Computed values

We ran RPBE//r2SCAN+rVV10 on the germanium (110) surface, fully hydrogen-terminated with one H per top Ge atom, after adsorbing 4.4 HF per nm² (1.36 nm² slab cell) (remark: a rebuilt layer, which a real surface needn't reach; r2SCAN+rVV10 missed its lab check on level shifts) and found that its shift of the vacuum level from the unmodified surface (against the potential deep in the slab) is 0.51 eV.
We ran optB88-vdW on rev-vdW-DF2 geometries on an ordered monolayer of the alkyne C6H10 (R-C≡CH → RCC* + ½ H2, R = butyl) on bare Ir(111) (4.49 molecules per nm², 2 per cell) (remark: this kind of calculation missed its lab check; such changes were mostly too negative; noisy by about 0.05 eV) and found that its change in work function on coating is -2.21 eV.
We ran DFT (r2SCAN) on an O atom (bonded to 1 In and 2 Ga; 3.63 Å from the defect) at interstitial H (charge -1; as a hydroxyl; nearest metals In at 2.6 Å, In at 2.7 Å, In at 2.7 Å, In at 2.8 Å and In at 2.9 Å) in amorphous In-Ga-Zn-O (In:Ga:Zn = 2:3:1) (remark: such values missed their lab check; a learned potential made the glass; it may ionize in a larger cell; metals trap two of the electrons, and in HSE06 such forms are almost never as stable as charge +1; includes a lasting rearrangement of the glass) and found that its quadrupole coupling C_Q of ¹⁷O is 5.07 MHz and its field-gradient asymmetry η is 0.27.
When an O atom (bonded to 2 In and 1 Zn at 1.93 to 2.16 Å) in amorphous In-Zn mixed oxide with a molar In-to-Zn ratio of 5:1 (non-defective cell, melt-quench realization 5) is calculated with r2SCAN with semicore states (remark: such values missed their lab check; a learned potential made the glass), the quadrupole coupling C_Q of ¹⁷O is -3.96 MHz.
When an O vacancy near the interface of amorphous La2O3 on amorphous SiO2 (4.9 Å into the amorphous La2O3 from interface 1, at a site bonded to 4 La) is calculated with hybrid DFT (HSE06) (remark: one site in one model; this method missed its lab check), the isotropic La-139 hyperfine coupling of the atom with the most spin (charge state +1) is 274.2 MHz.
When O_i in a-In-Ga-Zn-O (In:Ga:Zn = 2:1:2) is calculated with HISS (remark: a learned potential made the glass; not checked against measurements; it may sooner change its charge at most sites; a lower hop is often missed), the standard deviation over sites of the lowest single-hop barrier (charge 0, the O-O bond passes to another pair of O) is 0.27 eV.
We ran r2SCAN+rVV10 on rev-vdW-DF2 geometries on an ordered monolayer of the amine C4H11N (R-NH2 → RNH2*, R = butyl) on bare (0001) surface of θ-TaN ending in an Ta layer (remark: this kind of calculation missed its lab check) and found that its packing density with the lowest energy per molecule (out of 3.84, 4.48 and 5.38) is 3.84 molecules/nm².
When the gas-phase oxidative addition Rh(C2H4)(acac) + N2H4 → Rh(C2H4)(acac)(NH2)2 (acac: acetylacetonate) is calculated with transition-state theory with Eckart tunneling on PBE0-D3(BJ)//ωB97X-D3(BJ) (remark: the same calculation in ωB97M-V missed its lab check on rates; spin-contaminated; may be far slower at low pressure), the log10 of the rate constant in cm³ molecule⁻¹ s⁻¹ (100 °C, high-pressure limit) is -20.3, the log10 of the rate constant in cm³ molecule⁻¹ s⁻¹ (200 °C, high-pressure limit) is -19.1, the log10 of the rate constant in cm³ molecule⁻¹ s⁻¹ (300 °C, high-pressure limit) is -18.3 and the log10 of the rate constant in cm³ molecule⁻¹ s⁻¹ (400 °C, high-pressure limit) is -17.6.
We ran PW6B95-D3(BJ)//ωB97X-D3(BJ) on the exchange reaction VOCl3(g) + Al(C2H5)3(g) → VO(C2H5)Cl2(g) + Al(C2H5)2Cl(g) (remark: not checked against measurements) and found that its reaction enthalpy at 298 K is -73.0 kJ/mol.
We ran RPBE//rev-vdW-DF2 on the splitting of H2* into 2 H* on Si-terminated NiSi2(111) with Ni precoverage of 13.0 per nm² (slab cell with a surface area of 1.15 nm²) and found that its activation barrier from the adsorbed reactant is 0.52 eV, its reverse activation barrier from the separately adsorbed products is 0.17 eV and its energy of the transition state relative to the gas-phase reactant is 0.22 eV.
We ran r2SCAN ΔSCF on a substitutional P impurity at the N site (P_N) in 2H-AlN (charge +4, atom: P with 2 N at 1.76 to 1.88 Å and 4 Al at 2.16 to 2.57 Å, part of the defect) (remark: such values missed their lab check, which had only other elements; metastable, as the same atoms form a lower defect) and found that its final-state (screening) part of the P 2p shift (relative to P on Al's site at charge +2) is -0.46 eV.
We ran detailed balance with unit sticking on optB88-vdW//rev-vdW-DF2 on AlCp adsorbed on Al-terminated Ni2Al3(10-11) (remark: the same calculation in rev-vdW-DF2 missed its lab check on binding energies) and found that its log10 of the desorption rate constant in s⁻¹ (200 °C) is -1.4, its log10 of the desorption rate constant in s⁻¹ (300 °C) is 1.6 and its log10 of the desorption rate constant in s⁻¹ (400 °C) is 3.6.
When the InCl3 + SiH2I2 → InCl2I + SiH2ClI TS (ligand exchange, gas phase) (singlet reaction channel) is calculated with ωB97X-D3(BJ), the Si-Cl distance (forming bond) is 2.34 Å and the Si-Cl Mayer bond order (forming bond) is 0.67.
We ran DFT (r2SCAN) on an O vacancy near the interface of nitrided SiO2 on 4H-SiC(11-20) (0.6 Å from interface 1 in a-SiO2, coordinated by 2 Si) (remark: one site in one model; one charge is only metastable; the defect moves or rebonds away from this site; the same calculation in HSE06 missed its lab check) and found that its transition level above valence band of 4H-SiC (0/-2) is 3.62 eV and its transition level above valence band of 4H-SiC (-1/-2) is 3.00 eV.
When the C2H5* fragmentation step giving CH3* + CH2* on an Rh(100) slab is calculated with r2SCAN+rVV10//rev-vdW-DF2 (remark: the same calculation in rev-vdW-DF2 missed its lab check), the activation barrier from the adsorbed reactant is 1.05 eV.
When the band of the Al-O stretch of OH bonded to two Al (mixed with the bend of OH bonded to two Al; one mode per cell) at the reacting site after the step O-H* + (O)2HfCl2* → (O)3HfCl* + HCl (earlier: HfCl4 binds at O-H and loses Cl as HCl, then the grafted group loses Cl as HCl to another O-H) on (0001)-oriented α-Al2O3 with a hydroxylated surface (15.3 bridging OH sites/nm²) (1.4 nm² per periodic cell) is calculated with r2SCAN+rVV10 (remark: the product may have lower forms; less sure, as it couples to atoms that were held), the share of the named motion in the band is 52 %.